Computed values

r2SCAN on HSE06 geometries gives Si replacing Al adjacent to C replacing O in α-alumina (charge +2, spin 1/2, about C1 symmetry, nucleus: O with 4 Al at 1.86 to 2.12 Å, 2.53 Å from the atom with the most spin) a ¹⁷O C_Q of 2.00 MHz and a Voronoi spin population of the atom of 0.056 electrons.

DD-PBE0 on HSE06 geometries gives Sn replacing Hf adjacent to In replacing Hf in monoclinic hafnium oxide (charge 0, spin 1/2, about C1 symmetry, nucleus: O with 3 Hf at 2.04 to 2.19 Å, 2.68 Å from the atom with the most spin) (remark: a lower, rearranged state exists; the sign means little, as η is near 1) a ¹⁷O C_Q of -1.61 MHz.